According to r2SCAN+rVV10, Cu6GaSb (space group #25) (remark: doubtful: it includes the strain energy of another functional's geometry) has a formation enthalpy of -0.01 eV per atom.
According to r2SCAN, MoAg2 (space group #63) has a formation enthalpy of 0.61 eV per atom.
At the r2SCAN-L level, FeMnCo2Ni8 (space group #162) (remark: doubtful: it includes the strain energy of another functional's geometry) shows a formation enthalpy of -0.03 eV per atom.
According to PET-MAD-S 1.6 (machine-learned potential), Sn6SSe2Te3 (space group #12) has a formation enthalpy of -0.34 eV per atom.
According to GAM, ordered MgS0.25Te0.75 (space group #156) has a formation enthalpy of -0.54 eV per atom.
At the HSE06 level, YSb2 (space group #129) shows a formation enthalpy of -0.79 eV per atom.
At the r2SCAN level, ordered ZnS0.75Te0.125Se0.125 (space group #6) shows a formation enthalpy of -0.88 eV per atom.
According to PET-OMat-S (machine-learned potential), Ta2OsIr2NiZn2 (space group #115) (remark: doubtful: it relaxed to a cell whose proportions differ from the given one's by over 8%) has a formation enthalpy of -0.39 eV per atom.